Computed values

compound	space group	case	theory	result	lab value
Ti3TaN4 (100) surface	Pm-3m, No. 221	-	r2SCAN+rVV10	surface energy 1.84 J/m2	-
KCuMgSnS4	P31, No. 144	-	HSE06	computed smallest valence-to-conduction band separation at the same k-point 2.42 eV; D_calc 3.19 g/cm³; energy relative to the most stable decomposition products 34 meV per atom	-
CaLa2Gd2MgSi2O12	I41/acd, No. 142	-	r2SCAN+U, at the ground state's structure	Ce(III) 5d level depth below EC (est.) 0.28 eV	-
La6WO12	R-3	-	HSE06	E_form -3.33 eV per atom	La6WO12 (phase not stated): formation enthalpy = -6412 kJ/mol
Nb3Mo11P7S14	P321, No. 150	-	r2SCAN+rVV10	volume 17.4 Å3/atom	-
AsPSe3	P21/c, No. 14	-	r2SCAN+D4	volume 26.3 Å3/atom	-
Pt7Zn	Fm-3m, No. 225	-	r2SCAN	net magnetization 0.00 μ_B/atom	-
rock-salt LaO	-	-	SCAN	E_form -3.08 eV per atom	-
SrLa2Sb5Se4S8 (100) surface	P1, No. 1	-	r2SCAN	r2SCAN-calculated energy of nondissociative adsorption of H2O -0.89 eV	-
Hf4MoGe3	I4/mcm, No. 140	-	r2SCAN	D_calc 11.93 g/cm³; energy relative to the most stable decomposition products 56 meV per atom; atomisation energy per atom 5.98 eV per atom; density of states at the Fermi energy 0.34 per eV per atom	-
Ag4PbMg2SnS8 (110) surface	P-4, No. 81	-	r2SCAN+rVV10	surface energy 0.61 J/m2	-
AlCrVO7	P-1	-	HSE06	computed band gap Eg 3.61 eV	-
MgNiIn4Al4F30	P-1, No. 2	-	r2SCAN+rVV10	E_form -3.19 eV per atom	-
Mg5Ta4O15	P1	-	r2SCAN	bulk modulus B 170 GPa	-
YNb3O9	P21, No. 4	-	HSE06	computed smallest valence-to-conduction band separation at the same k-point 4.66 eV; computed Eg^SOC 4.48 eV	-
NaBaBi	P-62m, No. 189	-	r2SCAN	D_calc 5.49 g/cm³; energy relative to the most stable decomposition products -77 meV per atom; atomisation energy per atom 2.77 eV per atom	-
PdPtSi	I-4m2, No. 119	-	r2SCAN	volume 15.3 Å3/atom	-
AgMgBeAlSe4	I-4	-	r2SCAN+rVV10	D_calc 4.44 g/cm³; energy relative to the most stable decomposition products 27 meV per atom; atomisation energy per atom 3.86 eV per atom	-
Na3Al3Sb4	I-43d	-	r2SCAN+rVV10	volume 25.1 Å3/atom	-
Ca3SnTe4	Pm-3m, No. 221	-	r2SCAN	D_calc 4.81 g/cm³; energy relative to the most stable decomposition products 5 meV per atom; atomisation energy per atom 3.83 eV per atom	-
Y2Po2O7	Fd-3m, No. 227	-	r2SCAN	volume 14.5 Å3/atom	-
Lu6Hf3N10	C2/m, No. 12	He in an interstitial position	r2SCAN	He–host binding energy for a single guest atom -0.52 eV; ΔV_rel(He_i) 1.5 Å³; change in the cell's net magnetic moment due to a single helium interstitial 0.00 μB	-
BiMg2ScO6	R3, No. 146	-	r2SCAN	E_form -2.46 eV per atom	-
V3WO10	Pm, No. 6	-	r2SCAN	E_form -2.43 eV per atom	-
Ca3CoAs4O14	C2, No. 5	-	r2SCAN+U	bulk modulus B 94 GPa	-
LaNi3Al2	P4/nmm	-	r2SCAN	D_calc 5.97 g/cm³; atomisation energy per atom 4.58 eV per atom; density of states at the Fermi energy 0.608 per eV per atom	-
V4Mo3Tc	Pmmm, No. 47	-	r2SCAN	modulus of rigidity 61 GPa; E 169 GPa	-
Sn2TeSe	Pmc21	-	r2SCAN+rVV10	D_calc 6.13 g/cm³; energy relative to the most stable decomposition products 22 meV per atom; atomisation energy per atom 3.36 eV per atom	-
InGaF4	Pnma	-	r2SCANh	computed band gap Eg 2.87 eV	-
Ti6NiPd	Pm-3, No. 200	-	r2SCAN	E_form -0.26 eV per atom	-
Ti4Al2Bi	P4/nmm, No. 129	-	r2SCAN	modulus of rigidity 43 GPa; E 112 GPa	-
HfSnO4	P21212, No. 18	-	r2SCAN	volume 12.1 Å3/atom	-